Simulation summary

Task: estimate the BEEF-vdW on rescaled rev-vdW-DF2 geometries result for a substitutional Cl impurity at a lattice site 3.9 Å beneath the (100) surface of Pd (remark: the same calculation in rev-vdW-DF2 missed its lab check on pure metals).
Answer: substitution energy (Cl taken from gaseous HCl minus ½ H2, Pd returned to solid Pd) 1.99 eV

Q: What does r²SCAN+rVV10 on rescaled rev-vdW-DF2 geometries give for a single B-for-Co substitution in the surface plane of CoSi₂(110) with mixed Co/Si termination (remark: the same calculation in rev-vdW-DF2 missed its lab check on pure metals)?
A: The substitution energy (B taken from gaseous BH3 minus 3/2 H2, Co returned to ferromagnetic solid Co) is 0.19 eV and the segregation energy (from the like site 3.8 Å deep, negative if this site is favored) is -0.30 eV.